First-principles data

With RPBE//r2SCAN+rVV10, we obtain for the reaction HfCpCl3 → Hf(C5H5)Cl2* + Cl* (HfCpCl3 = trichloro(cyclopentadienyl)hafnium) on clean (111) facet of Cu (A = 0.88 nm² per cell) (remark: not checked against measurements) a ΔE_rxn (separated reactants → adsorbed products) of 1.08 eV.
With r2SCAN+rVV10//rev-vdW-DF2, we obtain for the elementary step HI(ads) + O(ads) → OH(ads) + I(ads) on Co(0001) (remark: not checked against measurements) a ΔE of reaction with adsorbates at infinite separation of -2.15 eV.
Calculations on the reaction Ru(PhEt)(Et-chd) → Ru(PhEt)* + Et-chd (Ru(PhEt)(Et-chd) = (1-ethyl-1,4-cyclohexadiene)(ethylbenzene)ruthenium) at a full inhibitor layer of trimethoxy(propyl)silane (bound by Si(nPr)(OMe)3 + H* → SiC5H13O2* + CH4O; 2.8 per nm²), less one molecule per cell, on non-crystalline SiO2 with 4.1 surface OH groups per square nanometer (lateral cell area 1.45 nm², under 10 Pa of gas) with transition-state theory on rev-vdW-DF2//r2SCAN+rVV10 (remark: not checked against measurements; no saddle was found; one patch of a glass that a learned potential made; the products lie above the transition state; the slab has a lower form; with estimated vibrations) yield a log10(r_net / s⁻¹) per site at 150 °C, competing reactions neglected of -28.6, a log10(r_net / s⁻¹) per site at 250 °C, competing reactions neglected of -22.4 and a log10(r_net / s⁻¹) per site at 350 °C, competing reactions neglected of -18.1.
With PBE0-D3(BJ)//ωB97X-D3(BJ), we obtain for the gas-phase dissociative electron attachment e⁻ + GaH2(OEt) → GaH(OEt)⁻ + H (remark: not checked against measurements) a minimum energy thermochemically required for the reaction at 0 K of 1.75 eV.
With harmonic transition-state theory on RPBE//rev-vdW-DF2, we obtain for cleavage of oxygen from surface-bound HCO, with CH and O both staying adsorbed, on CoSi2(111) terminated by silicon a log10(k_1/s⁻¹), forward step, T = 200 °C of 1.7, a log10(k_1/s⁻¹), forward step, T = 300 °C of 3.7, a log10(k_1/s⁻¹), forward step, T = 400 °C of 5.0 and a log₁₀(k_−1/s⁻¹), reverse step, per site with θ = 1 for each reacting adsorbate, T = 300 °C of 8.0.
Calculations on the vapor-phase elimination of atomic F from SnH2F to give SnH2 with B2GP-PLYP-D3(BJ)//ωB97X-D3(BJ) (remark: not checked against measurements) yield a ΔE_diss(0 K) of 3.83 eV.
With RPBE, we obtain for a Si dangling bond (backed by two Si and one Ge, a centre of the Pb family) near the interface of SiO2 on Si0.75Ge0.25(001) strained to Si (0.9 Å into the Si0.75Ge0.25 from interface 1, total charge 0, reaction: Si-H + HF → Si-F + H2) (remark: one path at one site in one model; not checked against measurements) an energy of the initial state with respect to a lone neutral passivated site and a free HF molecule of 0.15 eV, an energy at the top of the reaction barrier, taking the isolated uncharged passivated site plus HF in vacuum as zero of 1.56 eV and an E(separated products) − E(separated reactants) of -0.76 eV.
Calculations on a Cl atom (bonded to Al, and to Zn of the surface) of intact adsorbed AlMe2Cl on bare amorphous InGaZnO4 substrate (adsorbed at a surface density of 0.86 × 10¹⁴ per cm²) with PBEsol ΔSCF on r2SCAN+rVV10 geometries (remark: not checked against measurements; one small patch, and a learned potential made the glass; at best metastable, as a reacted form is lower) yield a core-level Cl 2p3/2 binding-energy shift (relative to Cl bonded to Al in gaseous AlMe2Cl) of -0.25 eV.
Calculations on the elementary step SiH3SiHSiH3* → SiH3SiH* + SiH3* over the Si termination of hexagonal MoSi2(10-11) with r2SCAN+rVV10//rev-vdW-DF2 (remark: the same calculation in rev-vdW-DF2 missed its lab check; a lower path, on which other bonds change too, may exist; the barrier may be far too high, as the path may not begin at the reactant's lowest pose) yield a forward activation barrier from the adsorbed reactant of 0.50 eV.
Calculations on gaseous Mo(OH)⁺ (quintet, cation of: hydroxomolybdenum) with ωB97X-D3(BJ) yield a Hirshfeld atomic charge of Mo of 1.11 e, a Hirshfeld (stockholder) charge of coordinated OH of -0.11 e, an integrated spin density on the Mo atom (Hirshfeld partitioning) of 3.82 and a Hirshfeld spin on the coordinated OH group of 0.18.
With DD-RSH-CAM, we obtain for the point defect S_Sb in zinc-blende GaSb (space group F-43m) (remark: an unsure finite-size correction; not converged with the cell's size; spin-orbit coupling matters here, and is left out; this method missed its lab check) a charge-state transition level (+/0) referenced to the VBM of 0.77 eV and a charge-state transition level (+/0) under the CBM of 0.24 eV. As measured, GaSb (F-43m) has a defect level below the conduction band of 75 meV (for S, donor, below the zone-centre conduction edge; state associated with X minima, hydrostatic pressure electrical measurements).
Calculations on the gas-phase dissociative ionization e⁻ + Ti(SH)2 → Ti(SH)⁺ + SH + 2 e⁻ with CCSD(T)//ωB97X-D3(BJ) (remark: not checked against measurements) yield a minimum energy thermochemically required for the reaction at 0 K of 10.55 eV.
Calculations on Cu on Zn's site next to In on Zn's site in wurtzite ZnO (space group P63mc) (charge 0) with r²SCAN (remark: such values missed their lab check, which had only other elements) yield a Zn 2p ΔBE (initial state, defective minus perfect crystal, 2-atom average at 2.9 Å from the defect center) of 0.02 eV, an initial-state shift in Zn 2p core-electron binding energy (ΔCEBE) from its perfect-crystal value, for a single atom 3.8 Å from the defect center of 0.15 eV, a Zn 2p ΔBE (initial state, defective minus perfect crystal, 2-atom average at 4.0 Å from the defect center) of -0.07 eV, a Zn 2p ΔBE (initial state, defective minus perfect crystal, 2-atom average at 4.3 Å from the defect center) of -0.08 eV and an initial-state shift in Zn 2p core-electron binding energy (ΔCEBE) from its perfect-crystal value, for a single atom 4.6 Å from the defect center of 0.15 eV.
With HSE06 + Boltzmann transport with a constant mean free path, we obtain for CaGe2 (space group P63mc) (cell and coordinates from the r²SCAN meta-GGA) (remark: not checked against measurements) a transverse orbital magnetoresistance Δρ/ρ at Bλ = 100 T nm (averaged over three axes) of 2.2 %, a transverse orbital magnetoresistance Δρ/ρ at Bλ = 1000 T nm (averaged over three axes) of 120 %, an orbital LMR at B × MFP = 100 T nm (mean of three axes) of 0.53 % and an orbital LMR at B × MFP = 1000 T nm (mean of three axes) of 11 %.
With HSE06-D3(BJ)//r2SCAN+rVV10 with a CCSD(T) cluster correction, we obtain for the reaction AsH3(g) + Cl* → AsH2* + HCl(g) (exchange with a surface group; the two bonds swap partners) at a surface Si atom on (2×1) phase of Cl-capped Si(001) (in-plane supercell area of 2.36 nm²) (remark: not checked against measurements; includes a rearrangement after desorption) an overall energy barrier including desorption (largest rise from any state to a subsequent one) of 1.30 eV.
Calculations on the reaction Mo(C6H6)2* → Mo(cyclo[CCHCHCHCHCH])(C6H6)* + H* on Mo(110) precovered with 1.7 C6H6 per nm² (in-plane cell area 1.75 nm²) with rev-vdW-DF2 (remark: this method missed its lab check on clean surfaces' barriers) yield a forward activation barrier from the adsorbed reactant of 0.71 eV and a change in apparent activation energy relative to the clean surface, both measured from the gas phase of 0.54 eV.
With LAK on r2SCAN geometries, we obtain for an In atom (bonded to 6 O; 2.71 Å from the defect) at interstitial H (charge +1; as a hydroxyl; nearest metals In at 2.4 Å, In at 2.6 Å, In at 2.7 Å, In at 2.7 Å and Ga at 2.9 Å) in amorphous In-Ga mixed oxide with a molar In-to-Ga ratio of 2:1 (remark: such values missed their lab check, which had only other elements; a learned potential made the glass) a C_Q(¹¹⁵In) of -255 MHz.
With B2GP-PLYP-D3(BJ)//ωB97X-D3(BJ), we obtain for gaseous TaCl(OMe) (name: chloro(methoxo)tantalum) (remark: a ground state's spin is unsure) a quartet–doublet electronic energy gap (E_Q − E_D) of 0.01 eV.
With r2SCAN on r2SCAN+rVV10 geometries, we obtain for one NO molecule in F-doped silicon oxide (SiOF) with 7 at.% F (amorphous Si36F8O68 model) (remark: not checked against measurements; the glass is a bond-switching model; the search can miss sites where the gas takes an electron or reacts) a solution energy at the most stable site (relative to the free gas, negative if bound, median of 5 cells) of -0.12 eV.
Calculations on an S atom (bonded to H and C, and to Al of the surface) of intact adsorbed EtSH on uncovered (111) face of aluminum (adsorbed at a surface density of 0.91 × 10¹⁴ per cm²) with r2SCAN ΔSCF on r2SCAN+rVV10 geometries (remark: not checked against measurements) yield a core-level S 2p3/2 binding-energy shift (relative to S bonded to H and C in gaseous EtSH, after adding the adsorbate-free surface's work function) of -1.19 eV, an initial-state part of the S 2p3/2 shift (relative to S bonded to H and C in gaseous EtSH, after adding the adsorbate-free surface's work function) of 1.80 eV and a final-state (screening) part of the S 2p3/2 shift (relative to S bonded to H and C in gaseous EtSH, after adding the adsorbate-free surface's work function) of -2.99 eV.
With r2SCAN + a Boltzmann size-effect model, we obtain for β1-Ni3Si ((001) single crystal, in-plane transport perpendicular to [100], fully diffuse surface scattering (p = 0)) (remark: not checked against measurements; its bulk resistivity comes from a calculation that missed its lab check) a thin-film resistivity at 295 K and 5 nm thickness of 52.0 μΩ cm, a thin-film resistivity at 295 K and 10 nm thickness of 44.4 μΩ cm and a thin-film resistivity at 295 K and 20 nm thickness of 40.0 μΩ cm.
Calculations on the aqueous cleavage of the Ge-Ge bond of Ge(GeH3)(OH)2-GeH3 (a cluster model of germanium) by acid hydrolysis with H3O⁺ (3 further explicit waters, etchant at 1 mol/L, direct path with no adduct) with r2SCAN-D4/SMD//B3LYP-D4 (remark: this method missed its lab check; probably too high, as the hydronium must stay beside the bond; ωB97M-V's barriers for Ge and SiGe are far above those from measured etch rates) yield an overall free-energy barrier ΔG‡ (25 °C, largest climb from the reactants or any earlier minimum) of 166.2 kJ/mol and a log10 k (Eyring, per bond, k in s⁻¹, 25 °C, 1 M etchant) of -16.3.
Calculations on Zr vacancy in Zr4Al3 (space group P6/mmm) (site of multiplicity 2 and symmetry 6mm) with PBEsol + dilute-defect thermodynamics with r2SCAN vibrations (remark: the same calculation in r2SCAN missed its lab check on diffusion in compounds) yield a log10 c_eq (per lattice site) at 400 °C, stoichiometric composition of -16.1, a base-10 logarithm of the equilibrium number of defects per lattice site at 400 °C in off-stoichiometric material with 0.2 at.% excess aluminum of -13.1 and a base-10 logarithm of the equilibrium number of defects per lattice site at 400 °C in off-stoichiometric material with 0.2 at.% excess zirconium of -19.1.
Calculations on the reaction Sn(OCH3)4* + 4 H* (on O) → Sn vacancy holding 4 H + Sn(OCH3)4(g) at a top Sn atom (originally bonded to 5 O) on bare rutile-phase SnO2(110) slab (surface area of 1.29 nm² per cell) with HSE06-D3(BJ)//r2SCAN+rVV10 (remark: not checked against measurements; a state may be metastable; sensitive to the slab's thickness) yield an energy cost of releasing the etch product from the surface into the gas phase of 3.44 eV.
With r2SCAN+rVV10, we obtain for a freestanding HfO2 membrane with (001) faces and 8 cation layers, derived from the antipolar orthorhombic Pbca polymorph (indices based on a 10.0 × 5.2 × 5.0 Å unit cell, bare surfaces) (remark: the same calculation in HSE06 missed its lab check; the k-mesh can miss a band edge) a mean bulk-based ionization potential (IP) of the top and bottom surfaces of 7.88 eV.
With HSE06 on r2SCAN geometries, we obtain for an In atom (neighbours O at 2.05, 2.10, 2.11, 2.11 and 2.22 Å; nearest metal In at 3.16 Å; 4.99 Å from the defect) at an O vacancy (charge +1; the missing O was bonded to 2 In and 2 Ga; nearest metals Ga at 1.8 Å, Ga at 2.2 Å, In at 2.5 Å, In at 2.6 Å and In at 3.6 Å) in amorphous In-Ga mixed oxide with a molar In-to-Ga ratio of 3:1 (remark: a learned potential made the glass; it may ionize in a larger cell; this form is never the stable one in HSE06) a local s spin magnetization inside the PAW sphere of 0.007 electrons, an atomic p spin population (PAW sphere) of 0.002 electrons and a l = 2 spin population in the atom's PAW augmentation sphere of 0.001 electrons.
With harmonic transition-state theory on RPBE//rev-vdW-DF2, we obtain for the elementary step H2(ads) + O(ads) → OH(ads) + H(ads) on Ru(10-11) a 200 °C forward rate constant per site at unit coverages, log10(k/s⁻¹) of 1.9, a 300 °C forward rate constant per site at unit coverages, log10(k/s⁻¹) of 3.8, a 400 °C forward rate constant per site at unit coverages, log10(k/s⁻¹) of 5.1 and a log₁₀(k_−1/s⁻¹), reverse step, per site with θ = 1 for each reacting adsorbate, T = 300 °C of 3.8.
Calculations on an O atom (bonded to 3 In; to 4 In without the defect; 1.91 Å from the defect) at interstitial H (charge -1; as a hydroxyl; nearest metals In at 2.5 Å, Zn at 2.7 Å, In at 2.7 Å, In at 2.8 Å and Zn at 3.1 Å) in non-crystalline In–Ga–Zn oxide with [In]:[Ga]:[Zn] = 3:1:1 with r²SCAN (remark: not checked against measurements; a learned potential made the glass; it may ionize in a larger cell; metals trap two of the electrons, and in HSE06 such forms are almost never as stable as charge +1; without the cell's charged background, about 0.2 eV higher per unit of positive charge; with the core hole its sign may differ) yield an initial-state O 1s core-level binding energy shift relative to the O average in the defect-free film of -0.11 eV and an initial-state chemical shift of the O 1s XPS binding energy from the same atom's defect-free value of -0.38 eV.
Calculations on the gas-phase dissociative electron attachment e⁻ + SiHCl2I → SiCl2I + H⁻ with r2SCAN-D4//ωB97X-D3(BJ) (remark: not checked against measurements) yield a minimum energy thermochemically required for the reaction at 0 K of 2.86 eV.
Calculations on the reaction AlH2(CH2CHCH2)* → AlH2* + CH2CHCH2* on Al/Co-terminated CoAl(110) with harmonic transition-state theory on optB88-vdW//rev-vdW-DF2 (remark: the same calculation in rev-vdW-DF2 missed its lab check on barriers) yield a log10(k_1/s⁻¹), forward step, T = 200 °C of 4.5, a log10(k_1/s⁻¹), forward step, T = 300 °C of 5.6, a log10(k_1/s⁻¹), forward step, T = 400 °C of 6.3, a log₁₀(k_−1/s⁻¹), reverse step, per site with θ = 1 for each reacting adsorbate, T = 300 °C of 5.6 and a base-10 logarithm of the reactive sticking coefficient at 300 °C of 0.0.
With r2SCAN on r2SCAN+rVV10 geometries, we obtain for one He atom in organosilicate glass (SiCOH) with two methyl groups to three Si (modelled as Si27C18O45H54) (at one cell's bottleneck, in a ring of 13 Si and 13 O atoms, centred 1.48 Å from the nearest atom of the undisturbed glass, closest contact He to H 2.21 Å) (remark: not checked against measurements; the glass is a bond-switching model) a percolation barrier for permeation through the glass, measured from the free gas of 0.20 eV and a percolation barrier for diffusion through the glass, measured from the deepest site of 0.22 eV.
With scalar-relativistic LDA, we obtain for the iodine–bismuth neutral-atom pair in isolation (lowest-energy electronic solution found, vs. two non-interacting atoms) (remark: not checked against measurements) an interaction energy ΔE_int at 0.9 Å of 607.9 eV, an interaction energy ΔE_int at 1 Å of 387.0 eV and an interaction energy ΔE_int at 1.1 Å of 250.0 eV.